Simulation summary

We ran B3LYP-D4/C-PCM on F⁻-assisted hydrolysis of the Si–O bond in Si(OSiH₃)(OH)₂-OSiH₃ (SiO₂ cluster model) in aqueous solution (3 additional explicit water molecules, 1 M etchant, associative mechanism) (remark: this method missed its lab check) and found that its Gibbs energy rise at 25 °C (between the two points that set ωB97M-V's barrier) is 81.2 kJ/mol.

We ran transition-state theory on rev-vdW-DF2//r2SCAN+rVV10 on the reaction NH3(g) → NH2* + H* (dissociative adsorption) at the two atoms of one dimer (bare Ge and bare Ge) on clean Si(001)-2×1 (2.36 nm² cell) (remark: r2SCAN+rVV10 missed its lab check on barriers) and found that its log10 of the rate of crossing the barrier in s⁻¹ (from the gas at 1 Torr, per free site, 400 °C) is 0.5, its log10 of the rate of crossing the barrier in s⁻¹ (from the gas at 1 Torr, per free site, 600 °C) is 1.0, its log10 of the rate of crossing the barrier in s⁻¹ (from the gas at 1 Torr, per free site, 800 °C) is 1.3 and its log10 of the rate of crossing the barrier in s⁻¹ (from the gas at 1 Torr, per free site, 1000 °C) is 1.5.

When N/β-Mo₂N(001) (single adatom, clean surface) is calculated with transition-state theory on rev-vdW-DF2 (remark: the same calculation in r2SCAN+rVV10 missed its lab check on barriers), the rate per path of hopping in the second easiest direction (25 °C) is 1.9e-27 s⁻¹, the rate per path of hopping in the second easiest direction (100 °C) is 1.6e-19 s⁻¹, the rate per path of hopping in the second easiest direction (250 °C) is 1.6e-10 s⁻¹ and the rate per path of hopping in the second easiest direction (400 °C) is 1.6e-05 s⁻¹.

When a Ru atom (bonded to 10 C) of intact adsorbed Ru(EtCp)2 on adsorbate-free Ru(0001) (0.99 nm⁻² coverage) is calculated with r2SCAN ΔSCF on r2SCAN+rVV10 geometries (remark: its lab check passed, but had no case like this; at best metastable, as a reacted form is lower; less sure for a transition metal in a compound), the initial-state part of the Ru 3d5/2 shift (relative to the substrate's own line) is -0.47 eV.

We ran PBEsol on a supported Al_2 cluster on θ-TaN(0001) terminated by a complete NH layer at the next N positions (lowest in energy among the heaped or upright isomers) (remark: an idealized termination) and found that its shortest Al-Al distance within the cluster is 2.63 Å, its shortest distance to a surface N atom is 1.91 Å, its net Bader charge on the cluster is 1.63 e, its net Hirshfeld spin moment on the cluster is 0.0 μB and its adhesion energy against the free cluster frozen in this shape (positive if bound) is 3.89 eV.

We ran DD-r2SCAN on P on O's site in alpha-quartz SiO2 (P3221) (net spin 1 μB at charge +4 and 0 μB at charge +3, in a metastable form at charge +4) (remark: it has rearranged away from the named sites; one charge is never the lowest (negative U); an unsure charge correction; one vibration describes it poorly; such barriers missed their lab check, and real ones can be far lower) and found that its classical capture barrier from the configuration-coordinate curves (hole capture at charge +3) is 0.01 eV and its Marcus capture barrier (hole capture at charge +3) is 0.01 eV.

When an O atom (bonded to 3 In and 1 Zn at 1.88 to 2.33 Å) in amorphous In-Zn oxide (In:Zn = 5:1) (defect-free, quenched sample 1) is calculated with r2SCAN with semicore states (remark: such values missed their lab check; a learned potential made the glass), the quadrupole coupling C_Q of ¹⁷O is 3.71 MHz.

When a P_O center in monoclinic hafnia (No. 14) (charge 0, spin 1/2, on the O site with 3 Hf at a mean 2.08 Å, about C1 symmetry, nucleus: O with 4 Hf at 2.16 to 2.24 Å, 2.76 Å from the atom with the most spin) is calculated with r2SCAN on HSE06 geometries (remark: this charge is never the stable one; in a test radical the isotropic part was over 25% off the all-electron value), the isotropic ¹⁷O hyperfine coupling a is -43.9 MHz and the axial ¹⁷O hyperfine coupling b (A∥ = a + 2b) is -10.7 MHz.

We ran ωB97M(2)//PBE0-D3(BJ) on the gas-phase reaction SiI3CH2CHCH2 → SiI2CHCHCH2 + HI (remark: the same calculation in ωB97M-V missed its lab check on main-group barriers) and found that its activation enthalpy at 298 K (one step) is 298.5 kJ/mol.

We ran optB88-vdW//rev-vdW-DF2 on AlH(N(CH3)2)2 adsorbed on Al-terminated RuAl(100) (remark: the same calculation in rev-vdW-DF2 missed its lab check) and found that its adsorption energy (negative if bound) is -3.35 eV and its formation energy (against Al(s), CH4(g), NH3(g) and H2(g)) is 0.03 eV.

When an O atom (neighbours Ga at 1.99 Å (which has 5 O), In at 2.08 Å (5 O), In at 2.13 Å (5 O), In at 2.63 Å (6 O); 2.96 Å from the defect) at an O vacancy (charge +1; the missing O was bonded to 1 In, 1 Ga and 1 Zn; nearest metals In at 2.2 Å, Ga at 2.5 Å, Zn at 2.6 Å, Zn at 2.7 Å and In at 3.4 Å) in amorphous indium gallium zinc oxide with an atomic ratio of In:Ga:Zn = 3:2:1 is calculated with LAK on r2SCAN geometries (remark: a learned potential made the glass; it may ionize in a larger cell; this form is never the stable one in HSE06), the net s spin on the atom (in its PAW sphere) is 0.007 electrons and the net p spin on the atom (in its PAW sphere) is 0.029 electrons.

When the isolated neutral Al–Rh diatomic system (most stable electronic state found within the spin-unrestricted approach) is calculated with scalar-relativistic r2SCAN, the net number of unpaired spins (1.1 Å apart) is 0.00, the net number of unpaired spins (1.2 Å apart) is 0.00, the net number of unpaired spins (1.3 Å apart) is 0.00, the net number of unpaired spins (1.4 Å apart) is 0.00, the net number of unpaired spins (1.5 Å apart) is 0.00 and the net number of unpaired spins (1.6 Å apart) is 0.00.

We ran HSE06 on r2SCAN geometries on an In atom (bonded to 5 O at 2.13 to 2.31 Å) in amorphous In-Zn oxide (In:Zn = 1:1) (defect-free, quenched sample 3) (remark: such values missed their lab check, which had only other elements; a learned potential made the glass) and found that its quadrupole coupling C_Q of ¹¹⁵In is 143 MHz.

We ran rev-vdW-DF2 on r2SCAN+rVV10 geometries on isolated Ti atom on free-standing monolayer 1H-MoS₂ with one Nb-for-Mo substitution (remark: not checked against measurements; assumes that the spin changes freely) and found that its barrier to pass through the sheet from where it lands is 3.05 eV.

When the reaction of adsorbed WOCl₄ with adsorbed BH₂ to form adsorbed WOCl₃ and BH₂Cl on W(110) is calculated with harmonic transition-state theory on rev-vdW-DF2 (remark: this method missed its lab check on barriers; only an estimate, as no saddle converged; further bonds break past the saddle), the log10 of the forward rate constant in s⁻¹ (200 °C, per site at unit coverages) is 7.3, the log10 of the forward rate constant in s⁻¹ (300 °C, per site at unit coverages) is 8.2, the log10 of the forward rate constant in s⁻¹ (400 °C, per site at unit coverages) is 8.9 and the log10 of the backward rate constant in s⁻¹ (300 °C, per site at unit coverages) is 5.7.

When the F_O–V_Ga center in monoclinic gallium(III) oxide (charge -2, on the Ga site with 4 O at 1.84 to 1.87 Å, the Ga site with 4 O at 1.84 to 1.87 Å, the Ga site with 4 O at 1.84 to 1.87 Å and the O site with 3 Ga at 1.84 to 1.94 Å, atom: O with 3 Ga at 1.89 to 1.94 Å, 2.0 Å from the defect) is calculated with PBEsol ΔSCF on r2SCAN geometries (remark: such values missed their lab check), the core-level O 1s binding-energy shift (relative to the same site in the perfect crystal) is -1.75 eV and the core-level O 1s binding-energy shift (relative to the mean over O's sites in the perfect crystal) is -1.64 eV.

We ran ωB97M-V without VV10//ωB97X-D3(BJ) on gaseous TeF3 (name: tellurium trifluoride) and found that its dipole moment is 2.37 D.

When P on Ca's site in CaF2 (Fm-3m) is calculated with r2SCAN, the unpaired electrons (charge -4) is 1.

When polar orthorhombic (Pca21) ZrO₂ with Mg on 3.12% of the cation sites and compensating vacancies on 1.56% of the O sites (Zr₃₁MgO₆₃ SQS supercell, one configuration, matched to the polar phase's (111) plane at +2% biaxial strain, own lowest-energy orientation) is calculated with r2SCAN+rVV10 (remark: not checked against measurements), the energy relative to the polar Pca21 film is 0.0 meV per formula unit.

We ran PBEsol + a wind-force scattering model on a single Au self-diffusion hop by the vacancy mechanism in cubic purple plague (AuAl₂) (No. 225) (jump distance 4.25 Å, fractional displacement (0, 0.5, 0.5)) (remark: the same calculation in r2SCAN missed its lab check) and found that its electron-wind coefficient K, the wind's effective charge times the resistivity (negative if pushed along the electron flow) (current along the jump) is -251 μΩ cm.

We ran harmonic transition-state theory on RPBE//rev-vdW-DF2 on the splitting of adsorbed SiH₂Br into adsorbed SiH₂ and one bromine adatom on the silicon-terminated (210) face of TiSi (axis lengths b < c < a) and found that its log10 of the forward rate constant in s⁻¹ (200 °C) is 12.0, its log10 of the forward rate constant in s⁻¹ (300 °C) is 12.1, its log10 of the forward rate constant in s⁻¹ (400 °C) is 12.2 and its log10 of the backward rate constant in s⁻¹ (300 °C, per site at unit coverages) is 10.6.

When AlCl₂I on Al/Sc-terminated Al₃Sc(111) is calculated with r2SCAN+rVV10//rev-vdW-DF2 (remark: the same calculation in rev-vdW-DF2 missed its lab check on binding energies; some starts fell apart, so it may be short-lived), the harmonic free energy of adsorption at 10 Pa (200 °C) is -0.95 eV, the harmonic free energy of adsorption at 10 Pa (300 °C) is -0.70 eV and the harmonic free energy of adsorption at 10 Pa (400 °C) is -0.44 eV.

When the isolated neutral Zn–Rh diatomic system (zero of energy at infinitely separated atoms, lowest electronic state obtained) is calculated with scalar-relativistic ωB97M-V (remark: not checked against measurements), the interaction energy (1.3 Å apart) is 35.28 eV, the interaction energy (1.4 Å apart) is 22.04 eV, the interaction energy (1.5 Å apart) is 13.60 eV, the interaction energy (1.6 Å apart) is 8.166 eV, the interaction energy (1.8 Å apart) is 2.188 eV and the interaction energy (2 Å apart) is -0.262 eV.

When H2O adsorbed on a full inhibitor layer of bis(dimethylamino)dimethylsilane (bound by SiMe2(NMe2)2 + H* → SiC4H12N* + C2H7N; 1.4 per nm²) on Cu₂O(100) with a bridging OH density of 5.6 nm⁻², as a model of the native oxide on Cu (supercell area of 1.43 nm²) is calculated with transition-state theory on HSE06-D3(BJ)//r2SCAN+rVV10 (remark: r2SCAN+rVV10 missed its lab check on layers' densities and losses), the Arrhenius activation energy of molecular desorption (250 °C) is 0.42 eV, the log10 of the rate constant of molecular desorption in s⁻¹ (150 °C) is 11.0, the log10 of the rate constant of molecular desorption in s⁻¹ (250 °C) is 12.0, the log10 of the rate constant of molecular desorption in s⁻¹ (350 °C) is 12.6 and the log10 of the rate constant of molecular desorption in s⁻¹ (450 °C) is 13.1.

When a N_O center in rutile germania (No. 136) (RTA solution at 300 K, charge-neutral centers with 1 unpaired electron, N_def = 1×10^20 cm^-3) is calculated with HSE06 (partly with r2SCAN force constants) + T-matrix and Boltzmann transport (remark: the same calculation in r2SCAN missed its lab check; leaves out scattering by the defect's spin or reorientation), the phonon frequency (below which 50% of the heat is carried) is 4.0 THz and the phonon mean free path (below which 50% of the heat is carried) is 70 nm.

We ran HISS on nitrogen incorporated in place of oxygen in an amorphous InGaZnO₄ network quenched at 3 kelvin per picosecond (for EF at the conduction band minimum and ½N₂ and ½O₂ reservoirs, at the oxygen site formerly bound to gallium at 1.84 and 1.86 Å and indium at 2.20 Å) (remark: a learned potential made the glass; not checked against measurements, and a related check on crystals missed; a single hole may be bound too weakly; one site in one model) and found that its formation energy (charge 0) is 4.70 eV.

We ran HISS on Ir on Si's site in beta-Si3N4 (P63/m) (net spin 0 μB at charge +1 and 1 μB at charge 0) (remark: this method missed its lab check) and found that its transition level above valence band (+1/0) is 1.92 eV and its transition level below conduction band (+1/0) is 4.70 eV.

When the reaction Rh(acac)3* → Rh(CH3C(O)CHC(CH2)O)(acac)2* + H* on Rh(111) precovered with 5.1 H per nm² (1.57 nm² cell, acac: acetylacetonate) is calculated with harmonic transition-state theory on r2SCAN+rVV10//rev-vdW-DF2 (remark: the same calculation in rev-vdW-DF2 missed its lab check on clean surfaces' barriers; the slab's lower magnetic state isn't used; may be too fast, as any rise to the separated fragments isn't counted), the log10 of the forward rate constant in s⁻¹ (200 °C) is 9.8, the log10 of the forward rate constant in s⁻¹ (300 °C) is 10.3 and the log10 of the forward rate constant in s⁻¹ (400 °C) is 10.6.

We ran scalar-relativistic r2SCAN on the isolated neutral Ne–Hf diatomic system (most stable electronic state found within the spin-unrestricted approach) (remark: spin-contaminated, so the true ground state's may differ) and found that its net number of unpaired spins (0.9 Å apart) is 0.00, its net number of unpaired spins (1 Å apart) is 0.00, its net number of unpaired spins (1.1 Å apart) is 0.00, its net number of unpaired spins (1.2 Å apart) is 0.00, its net number of unpaired spins (1.3 Å apart) is 0.00 and its net number of unpaired spins (1.4 Å apart) is 0.00.

When HfO₂ with the monoclinic P21/c structure, Ba acceptors on 3.12% of the cation sublattice, O-site vacancies (1.56%) providing charge compensation (Hf₃₁BaO₆₃ SQS supercell, one configuration, matched to the polar phase's (111) plane at +3% biaxial strain, own lowest-energy orientation) is calculated with HSE06 on r2SCAN+rVV10 geometries (remark: not checked against measurements), the energy relative to the polar Pca21 film is -36.4 meV per formula unit.

When an extra Co atom in hydrogenated amorphous silicon carbonitride (SiCN:H) with 39% H (charge +3, mean over cells' lowest sites) is calculated with r2SCAN (remark: this method missed its lab check; the glass is a bond-switching model; charge or spin leaves the guest in some cells), the distance from Co to its nearest atom is 1.72 Å.

We ran DD-RSH-CAM on a Crᵢ center in orthorhombic ordered Hf₀.₅Zr₀.₅O₂ (No. 65) (remark: a lower state may be missing; this method missed its lab check on levels) and found that its emission width at 300 K (hole capture at charge +2) is 0.84 eV.